First-principles data

Within ωB97M-V//r²SCAN+rVV10, the ligand transfer F* + Sn(acac)2 → acac* + SnF(acac), which hands acac to a top Hf atom (originally bonded to 5 F and 1 O) on F-covered amorphous HfO2 (6.7 F atoms/nm²) (lateral cell area of 1.19 nm²) (remark: r2SCAN+rVV10 missed its lab check on barriers; a higher saddle may lie on the way; a lower path may exist; one patch of a glass that a learned potential made; the saddle may be that of another motion; the surface is metastable, as it has a lower form) is found to have an activation energy from the adsorbed state of 0.54 eV, a transition-state energy relative to the separated reactants of -1.15 eV and a reverse barrier from an intermediate of 0.63 eV.
The reaction O-TaCl3(OH)* + H2O → O-TaCl2(OH)2* + HCl (co-reactant's ligand exchange; following O-H* + TaCl5 → O-TaCl4* + HCl and then O-TaCl4* + H2O → O-TaCl3(OH)* + HCl; the grafted Ta is bonded to one O and one OH of the surface) on (101) surface of α-cristobalite SiO2 with 4.9 Q³ silanols per nm² (periodic cell with a 1.63 nm² cross section) was studied in HSE06-D3(BJ)//r²SCAN+rVV10 with a ωB97M-V cluster correction (remark: r2SCAN+rVV10 missed its lab check on barriers; no saddle was found), where its activation energy from the adsorbed state equals 1.10 eV and its overall Ea (max. rise from any state to a later state, incl. desorption) equals 1.10 eV.
Within r²SCAN+rVV10, the etch step Br2(g) → Br (on a further Br) + Br (on the site's neighbour Br and a further Br), with none of the surface's bonds parted (the first reaction of Br2 near the Ge-Ge back bond of (*Ge)3GeBr) on Br/Ge(111) at a coverage of one Br on every top-layer Ge atom (periodic slab with a lateral area of 1.25 nm²) (remark: this method missed its lab check on barriers; a lower path may exist; another bond may react more easily) is found to have an activation energy from the adsorbed state of 2.13 eV, a transition-state energy relative to the separated reactants of 1.91 eV, a reverse barrier of 0.34 eV and an effective barrier (largest energy rise from an earlier to a later state along the pathway) of 2.13 eV.
The etch step (*Si)3SiBr + H2O(g) + H2O(g) → (*Si)3Si(OH) + HBr(g) + H2O(g) (H2O replacing Br, with a second H2O as the proton's relay) on Br/Si(111) at a coverage of one Br on every top-layer Si atom (periodic slab with a lateral area of 1.15 nm²) was studied in rev-vdW-DF2//r²SCAN+rVV10 (remark: r2SCAN+rVV10 missed its lab check on barriers), where its activation energy from the adsorbed state equals 1.44 eV, its transition-state energy relative to the separated reactants equals 0.95 eV and its E(TS) − E(adsorbed products) equals 1.58 eV.
The reaction O-H* + ZrCp(NMe2)3 → O-Zr(C5H5)(NMe2)2* + HNMe2 (first ligand exchange) on chlorinated α-Al2O3(0001), with 5.1 terminal Cl and 5.1 bridging OH per nm² (1.37 nm² cell) was studied in ωB97M-V//r²SCAN+rVV10 (remark: r2SCAN+rVV10 missed its lab check on barriers; a higher saddle may lie on the way; a lower path may exist; the saddle covers only a later part of the step), where its reaction barrier starting from an intermediate, E_act equals 4.45 eV and its transition-state energy relative to the separated reactants equals 1.52 eV.
Within RPBE//r²SCAN+rVV10, the reaction N-H* + Ni(acac)2 → N-Ni(acac)* + Hacac (first ligand exchange) on β-phase Si3N4(0001) with surface group densities of 6.0 nm⁻² (NH2) and 6.0 nm⁻² (NH) (1.50 nm² slab cell) (remark: r2SCAN+rVV10 missed its lab check on barriers; a spin crossing wasn't calculated) is found to have an activation energy from the adsorbed state of 1.63 eV, a transition-state energy relative to the separated reactants of 2.41 eV and a reverse activation barrier measured from the adsorbed final state of 0.46 eV.